Simulation summary

With MACE-MPA-0 (machine-learned potential), we obtain for W3N (space group P6322) a formation energy per atom of -0.03 eV per atom.